DFT results

compound & space group & system & measured & theory & remark & result \\
\hline
Co3PtGeSi3 & R3 & - & - & DFT-PBE & - & mean density of states in a window of roughly ±0.2 eV centred on EF 0.459 states/eV per atom \\
SnSSe & - & nanosheet & - & DFT-PBE & doubtful & E_vac − E_VBM 6.40 eV \\
Pb3Na & #123 & -2.25% biaxial strain in the (110) plane & unstrained Pb3Na (cubic, Pm-3m): band gap = 0 eV (a metal, no gap) & DFT-PBEsol & - & calculated electronic band gap 0.00 eV \\
HfO2 & #29 & - & - & rev-vdW-DF2 & - & me* 1.96 m_0 \\
TiNiLa2O6 & #123 & - & - & DFT-PBEsol & - & E_f -2.90 eV per atom \\
Co4WTi & #216 & - & - & SCAN & - & net magnetization 1.06 μB per atom \\
AlGaNP & #25 & -1% biaxial strain in the (001) plane & - & SevenNet-l3i5 (machine-learned potential) & - & E_strain 0.882 meV per atom; average in-plane normal stress (+ tensile, − compressive) -0.948 GPa \\
HfGeN2 & #129 & - & - & DFT-PBE & - & theoretical density 8.565 g/cm³; mean NN distance 2.172 Å; a 3.064 Å; unit-cell edge length c 11.53 Å; mean distance between the germanium site and the 6 closest atoms 2.552 Å \\
NbHf2TiSi4 & #47 & - & - & PET-OMat-S (machine-learned potential) & - & frequency of the lowest Γ-point optical mode (negative values denote imaginary frequencies) -30.96 cm⁻¹ \\
Hf2Zr2TiN5 & Immm & -3% biaxial strain in the (010) plane & - & DFT-r2SCAN & - & cell volume per atom 10.9 Å^3/atom \\
Sn2ZnNa6 & #12 & - & - & DFT (LDA) & - & mean density of states in a window of roughly ±0.2 eV centred on EF 0.113 states/eV per atom \\
cubic TiBaO3 & #221 & started as Pmmm & Young's modulus = 120 GPa (cubic, ceramic, above Tc), C11 = 214 GPa (cubic), C12 = 140 GPa (cubic), C44 = 108 GPa (cubic, single crystal, paraelectric phase); TiBaO3 (tetragonal, P4mm): shear modulus = 67 GPa (polycrystal, 293 K, isotropic average from single-crystal data) & MACE-MPA-0 (machine-learned potential) & - & shear modulus (VRH average) 104.8 GPa; Young's modulus (Voigt–Reuss–Hill average) 261.5 GPa; elastic modulus C11 285.3 GPa; elastic modulus C12 115.9 GPa; elastic modulus C44 120.9 GPa; ΔE relative to Pm-3m 0.00 meV per atom \\
Y2NBr3 & #72 & at 1.5 GPa & - & DFT-r2SCAN & - & me* 1.10 m_0 \\
SnTaScAs & #59 & - & - & DFT (LDA) & - & mean density of states in a window of roughly ±0.2 eV centred on EF 0.675 states/eV per atom \\
TiNa4P2O9 & #67 & - & - & HSEsol & - & calculated electronic band gap 4.51 eV \\
NiCuLiO2 & #62 & - & - & PBE+U & - & E_f -1.04 eV per atom \\